{"compound": "Ruddlesden-Popper Ba₂ZrO₄", "space_group": "#139", "method": "r2SCANh, of the electrons alone, at long wavelengths", "linear birefringence": 0.029, "refractive index": 1.994}
{"compound": "tetragonal HfZr₄N₅", "space_group": "#87", "method": "r²SCAN", "density ρ [g cm⁻³]": 8.51, "ΔE vs. competing phases [meV per atom]": 30, "cohesive energy E_c [eV atom⁻¹]": 7.24, "electronic DOS g(E_F) [per eV per atom]": 0.32}
{"compound": "tetragonal AgMg₂AlTe₄", "space_group": "#121", "method": "r2SCAN+rVV10", "density ρ [g cm⁻³]": 4.53, "ΔE vs. competing phases [meV per atom]": 6, "cohesive energy E_c [eV atom⁻¹]": 3.28}
{"compound": "tetragonal MgCd₄S₅", "space_group": "#82", "method": "Boltzmann equation in r2SCAN+rVV10", "fractional contribution of intermode tunnelling to κ_ph at T = 300 K from the phonon Boltzmann equation in r2SCAN [%]": 1.43, "κ_L,max/κ_L,min at 300 K (r2SCAN, BTE)": 1.26, "worst-direction phonon thermal conductivity k_ph at 300 K (Boltzmann transport, r2SCAN) [W/mK]": 5.81, "mean phonon Γ/ω at 300 K (r2SCAN BTE) [%]": 1.20, "Tr(κ_L)/3 at 300 K from DFT (r2SCAN) and the Boltzmann transport equation [W/mK]": 6.81}
{"compound": "triclinic Y₄Hf₃O₁₂", "space_group": "#2", "method": "r²SCAN", "shear elastic modulus [GPa]": 85, "elastic modulus (E) [GPa]": 220}
{"compound": "triclinic MnTaO₄", "space_group": "#2", "system": "temperature: 300", "method": "HSE06", "fractional four-phonon scattering rate Γ_4/Γ_tot of heat-carrying phonons at 300 K from the HSE06 Boltzmann transport equation (BTE) [%]": 5.9, "Λ at κ_cum/κ_L = 0.5 (HSE06 phonon BTE, 300 K) [nm]": 48.7}
{"compound": "triclinic P₄O₇S", "space_group": "#2", "system": "(1 1 1̄) slab", "method": "r2SCAN+rVV10", "surface energy per unit area [J m⁻²]": 0.17}
{"compound": "orthorhombic ScNb₃C₄", "space_group": "#65", "method": "r²SCAN", "root mean square Fermi velocity [10⁵ m/s]": 6.33, "intraband plasma frequency for a-axis polarisation [eV]": 5.26, "ω_p,b [eV]": 5.27, "Drude plasma frequency for E ∥ c [eV]": 4.84}
{"compound": "tetragonal Ag₅Te₃", "space_group": "#140", "method": "HSE06", "theoretical bandgap energy [eV]": 0.00}
{"compound": "Pt2Mo-type MoNi₂", "system": "(0 1 5) slab, non-spin-polarized", "method": "r2SCAN+rVV10", "surface energy per unit area [J m⁻²]": 3.29}
{"compound": "orthorhombic LaNi₅Ge₂", "space_group": "#71", "system": "(1 2 1) slab, non-spin-polarized", "method": "r²SCAN", "workfunction [eV]": 3.98}
{"compound": "monoclinic Cd₃PI₃", "space_group": "#6", "method": "TASK", "theoretical TASK band gap indirectness (E_dir − E_g) [eV]": 0.00}